Task: estimate the PET-OMat-S (machine-learned potential) result for MgPt4ZnSb in P4/mmm, No. 123.
Answer: elastic stiffness constant C44 51.30 GPa, Poisson's ratio (Voigt–Reuss–Hill average) 0.341, longitudinal acoustic velocity (polycrystalline average) 3.948 km s⁻¹, vt (polycrystal) 1.941 km s⁻¹ and Debye characteristic temperature from elastic data 251.2 K

Task: estimate the DFT-r2SCAN result for ordered Mg0.5Cd0.5O in R3m, No. 160 (under biaxial strain of +3.6% in the (0001) plane, other dimensions fixed).
Answer: mean NN distance 2.063 angstrom, smallest first-neighbour distance of oxygen 1.973 angstrom and distance from oxygen to the furthest atom in its first coordination sphere 2.246 angstrom